First-principles data

| Crystal | Space group | System | Functional | Remark | Average electron effective mass [m₀] |
|---|---|---|---|---|---|
| C12H12N2Te2 | P-1, triclinic | pressurized to 2 GPa | HSE06+D3(BJ) | doubtful: the cell isn't fully relaxed | 0.85 |
| Li2InGaSe4 | I-42m, tetragonal | - | DFT-r2SCAN | - | 0.18 |
| SrPb2Te3 | P-3m1, trigonal | - | HSE12 | - | 0.19 |
| Pb2ZrO4 | I4/mmm, tetragonal | - | LAK | - | 0.43 |
| Zn5HgTe6 | P1, triclinic | - | GLLB-SC | doubtful: the gap is so narrow that the bands may be inverted | 0.04 |
| Pb2ZrTiO6 | Pmm2, orthorhombic | biaxial ε∥ = +1.5%, (001) plane | r²SCAN+rVV10 | doubtful | 1.13 |
| GaS | R-3m, rhombohedral | pressurized to 2 GPa | rev-vdW-DF2 | doubtful | 0.33 |
| C4Cl4S3 | P-1 | - | rVV10 | - | 1.83 |
| PbCO3 | Pmmn, orthorhombic | - | DFT-PBEsol | - | 1.73 |
| ULa2O6 | P-3m1, trigonal | - | DFT-PBEsol | - | 4.62 |
| In2GaAlN4 | Imm2, orthorhombic | biaxial ε∥ = +1%, (001) plane | PBEsol+D3 | - | 0.13 |
| Y2ScInN4 | Pmmm, orthorhombic | with the lattice vectors of Y2ScGaN4 | DFT-PBEsol | - | 0.22 |